Calculated properties

Within r2SCAN + T-matrix and Boltzmann transport, B on O's site in wurtzite ZnO [P63mc] (charge +3, B relaxed off the site, like an interstitial beside a vacancy, no free-carrier scattering, 1e20 defects/cm³) (remark: this method missed its lab check on dopants that give free carriers; the defect's scattering is probably a little low) is found to have a mean phonon-defect scattering rate (1.5 THz) of 92 ns⁻¹, a mean phonon-defect scattering rate (2 THz) of 140 ns⁻¹, a mean phonon-defect scattering rate (3 THz) of 160 ns⁻¹ and a mean phonon-defect scattering rate (4 THz) of 170 ns⁻¹. Within r2SCAN+rVV10, a shorted wurtzite-Al0.67Sc0.33N (0001) capacitor with Mo(110) as the lower and Al(111) as the upper electrode (8 cation planes thick, ordered alloy with zigzag chains of the rarer cation, bcc Mo and fcc Al strained to fit the film, abrupt single-domain model, polarized toward the top interface) (remark: not checked against measurements) is found to have an out-of-plane zero-field polarization of the structure in the film's middle (counted from the layered hexagonal structure) of 107.0 μC/cm², an electric displacement field in the film's middle of 107.2 μC/cm², an out-of-plane strain in the film's middle (relative to the bulk at the same in-plane lattice) of 0.2 % and a mean out-of-plane polar cation-anion offset in the bulk of 0.50 Å. The Sr–Ta complex (Sr_Hf–Ta_Hf) in monoclinic hafnium oxide (charge 0, spin 1/2, about C1 symmetry, nucleus: Hf with 7 O at 2.03 to 2.27 Å, 3.89 Å from the atom with the most spin) was studied in HSE06 hybrid DFT (remark: the isotropic part lacks core polarization), where its isotropic ¹⁷⁷Hf hyperfine coupling a equals 6.39 MHz and its axial ¹⁷⁷Hf hyperfine coupling b (A∥ = a + 2b) equals 3.04 MHz. Vacancy-mediated Ga diffusion in dititanium nitride (Ti2N) [P4_2/mnm] (Ti sublattice, paired with V_Ti, rich limits at the elemental references or the onset of spontaneous vacancy formation, other compounds not considered) was studied in RPBE on r2SCAN geometries (remark: the same calculation in r2SCAN missed its lab check; diffusion in real samples may be far faster), where its activation energy of diffusion with equilibrium vacancies (Ti-rich) equals 5.22 eV and its activation energy of diffusion with equilibrium vacancies (N-rich) equals 3.45 eV. Within r2SCAN+rVV10 on rev-vdW-DF2 geometries, an ordered monolayer of the phosphonic acid C10H6F17O3P (R-PO(OH)2 → RPO3* + H2, R = 1H,1H,2H,2H-perfluorodecyl) on bare Ta(110) substrate (molecules packed at 3.26 per nm², 1 to a cell) (remark: this kind of calculation missed its lab check; such changes were mostly too negative) is found to have a change in work function on coating of -1.07 eV. Within HSE06 hybrid DFT, near-interfacial oxygen vacancy in the Al2SiO5/GaN(0001) system (2.4 Å into the amorphous Al2SiO5 from interface 1, the Ga face, (0001), of GaN against Al2SiO5, total charge +1, reaction: among the atoms of Si-H-Si, a step that breaks O-Al, O-Si, O-Al and Si-H and forms O-H, Al-O and Si-Si) (remark: one path at one site in one model; a more direct path may be much lower; not checked against measurements) is found to have a forward barrier of 2.83 eV. the dissociation of adsorbed Mo((CH3)3CN)2Cl2 into Mo((CH3)3CN)2Cl* plus Cl* on molybdenum ((110) facet) preloaded with 14.3 Al per square nanometre (A = 1.75 nm²) was studied in rev-vdW-DF2 (remark: this method missed its lab check on clean surfaces' barriers), where its energy of the transition state relative to the gas-phase reactant equals -2.51 eV. The band of the Si-Cl stretch of Cl bonded to Ir and Si (mixed with the symmetric Ir-Si stretch of SiH bonded to Cl and two Ir; the higher in wavenumber of 2 such; one mode per cell) at the reacting site before the step SiH2Cl* → SiH2* + Cl* (earlier: SiH2Cl2 dissociates at its bond to Cl) on bare Ir(111) (1.0 nm² cell) was studied in DFT (PBEsol) (remark: one H had left the Si atom beforehand, which the equation doesn't show), where its mean length of the stretching bonds equals 2.162 Å. Within r2SCAN on r2SCAN+rVV10 geometries, the reaction Si-O + HCl → Si-Cl + H-O of one molecule with one Si-O bond in amorphous Al2SiO5 (at one 1.63 Å bond picked as typical, with the attacked Si bonded to 4 O, and the leaving O to 2 Si at an angle of 137° to the bond) (remark: barely checked against measurements; a learned potential made the glass; other bonds change too; probably about 0.2 eV too low, to judge by coupled cluster on molecules; the search is unsure in glasses with a metal) is found to have an activation barrier (from the molecule's lowest state beside the bond) of 1.51 eV. An O atom (bonded to 1 In, 1 Ga and 1 Zn at 1.83 to 2.11 Å) in amorphous phase of In-Ga-Zn-O with 3:2:1 cation stoichiometry (quenched sample no. 8, free of defects) was studied in r2SCAN with semicore states (remark: such values missed their lab check; a learned potential made the glass; the sign means little, as η is near 1), where its quadrupole coupling C_Q of ¹⁷O equals 4.43 MHz. Within r2SCAN meta-GGA, R3m InGaZnO4 with I substituted for 1.56% of the O atoms (7.7×10²⁰ cm⁻³) (separate Ga and Zn layers, neutral dopants (periodic supercell), site neighbored by 1 Ga and 3 Zn, pristine r2SCAN lattice, spin-orbit coupling excluded) (remark: not checked against measurements) is found to have a band velocity relative to the undoped band's (corrected for the array's band folding, at the Fermi surface) of 1.03, a spectral weight kept by the unfolded band (at the Fermi surface) of 95 %, a share of the band on I (at the Fermi surface) of 1.4 % and a share of the band on the replaced atom before doping (at the Fermi surface) of 0.7 %. SiMe3(NMe2) adsorbed on bare IrO2(110) (coverage 0.83 per nm², intact) was studied in r2SCAN+rVV10 (remark: this method missed its lab check; distant slab atoms move, so it may depend on the cell's size; the thin slab distorts; at best metastable, as a reacted form is lower in r2SCAN+rVV10), where its adsorption energy (negative if bound) equals -2.95 eV.